Q: What does rVV10 give for BiSbSeTe2 (space group P2/m, No. 10)?
A: The formation energy is -0.24 eV/atom.

Q: What does SCAN give for AlInMg2Sr (space group I4mm, No. 107)?
A: The formation energy is -0.30 eV/atom.

Q: What does rVV10 give for Nb4S3Se2Te3 (space group P3m1, No. 156)?
A: The formation energy is -0.74 eV/atom.

Task: estimate the r2SCAN+SOC result for Al5Ti3 (space group P4/mmm, No. 123) (remark: doubtful: it includes the strain energy of another functional's geometry).
Answer: formation energy -0.33 eV/atom